Calculated properties

DFT (r2SCAN) predicts that the (010) facet of Nb3Ta10 [P-1, triclinic] (d_slab = 16.2 Å) has a mean nearest-neighbor separation of 2.760 angstrom, a film thickness (nucleus to nucleus) of 15.25 angstrom and a min. internuclear distance of 2.557 angstrom.
DFT (r2SCAN) predicts that the (001) facet of BiLuO4 [P21/c, monoclinic] (d_slab = 7.6 Å) has a mean nearest-neighbor separation of 2.086 angstrom, a film thickness (nucleus to nucleus) of 6.627 angstrom and a min. internuclear distance of 2.021 angstrom.
DFT-PBEsol predicts that a (100)-oriented film of CaIr2ScTa (thickness ≈ 9 Å, Rh substituted for the outermost Ir) has a mean nearest-neighbor separation of 2.607 angstrom, a thickness t measured between outermost atomic centres of 6.820 angstrom and a distance from a substituted site to the nearest host atom in the film of 2.404 angstrom.
hybrid DFT (HSE06) predicts that the (100) facet of CCsNSe [Pnma, orthorhombic] (d_slab = 8.1 Å) has a mean nearest-neighbor separation of 1.838 angstrom, a film thickness (nucleus to nucleus) of 7.774 angstrom and a min. internuclear distance of 1.173 angstrom.
DFT (r2SCAN) predicts that the (010) facet of CoCrP2 [Pmc21, orthorhombic] (d_slab = 11.5 Å) has a mean nearest-neighbor separation of 2.224 angstrom, a film thickness (nucleus to nucleus) of 10.46 angstrom and a min. internuclear distance of 2.144 angstrom.
DFT (r2SCAN) gives the (10-10) facet of HfMoSi [P-62m, hexagonal] (d_slab = 18.2 Å) a mean nearest-neighbor separation of 2.594 angstrom, a film thickness (nucleus to nucleus) of 16.70 angstrom and a min. internuclear distance of 2.482 angstrom.
DFT-PBEsol predicts that a (001)-oriented film of Ni3Pt4Ta2 (ca. 8 Å thick, in the ordered crystal's own setting, outermost Ni sites occupied by Ru) has a mean nearest-neighbor separation of 2.589 angstrom, a thickness t measured between outermost atomic centres of 6.619 angstrom and a distance from a substituted site to the nearest host atom in the film of 2.542 angstrom.
DFT (r2SCAN) gives the (100) facet of IrSi3Th [I4mm, tetragonal] (d_slab = 4.2 Å) a mean nearest-neighbor separation of 2.535 angstrom, a film thickness (nucleus to nucleus) of 2.421 angstrom and a min. internuclear distance of 2.384 angstrom.
DFT (r2SCAN) predicts that the (11-20) surface of IrCo2AgAl4 [R-3m] (10.4 Å film) has a mean nearest-neighbor separation of 2.483 angstrom, a film thickness (nucleus to nucleus) of 8.800 angstrom and a min. internuclear distance of 2.378 angstrom.
DFT (r2SCAN) predicts that the (110) surface of W5Mo [P4/mmm] (6.7 Å film) has a mean nearest-neighbor separation of 2.678 angstrom, a film thickness (nucleus to nucleus) of 4.393 angstrom and a min. internuclear distance of 2.657 angstrom.
DFT (r2SCAN) gives the (001) surface of Ti4W [P21/m] (20.7 Å film) a mean nearest-neighbor separation of 2.635 angstrom, a film thickness (nucleus to nucleus) of 19.62 angstrom and a min. internuclear distance of 2.513 angstrom.
DFT (r2SCAN) predicts that the (10-10) facet of Cu4Si2Ti3 [P-62m, hexagonal] (d_slab = 10.5 Å) has a mean nearest-neighbor separation of 2.400 angstrom, a film thickness (nucleus to nucleus) of 9.166 angstrom and a min. internuclear distance of 2.320 angstrom.
DFT (r2SCAN) gives the (110) surface of MgHfIr2 [P4/mmm] (6.8 Å film) a mean nearest-neighbor separation of 2.702 angstrom, a film thickness (nucleus to nucleus) of 4.930 angstrom and a min. internuclear distance of 2.649 angstrom.
DFT (r2SCAN) predicts that the (10-10) surface of Ta2AlC MAX phase [P63/mmc] (8.0 Å film) has a mean nearest-neighbor separation of 2.279 angstrom, a film thickness (nucleus to nucleus) of 6.924 angstrom and a min. internuclear distance of 2.124 angstrom.
DFT (r2SCAN) predicts that the (101) facet of Al4BaPt4 [I4/m, tetragonal] (d_slab = 8.2 Å) has a mean nearest-neighbor separation of 2.518 angstrom, a film thickness (nucleus to nucleus) of 6.859 angstrom and a min. internuclear distance of 2.405 angstrom.
DFT (r2SCAN) gives the (001) facet of Hf4N4Sc [I4/m, tetragonal] (d_slab = 6.7 Å) a mean nearest-neighbor separation of 2.182 angstrom, a film thickness (nucleus to nucleus) of 4.689 angstrom and a min. internuclear distance of 2.137 angstrom.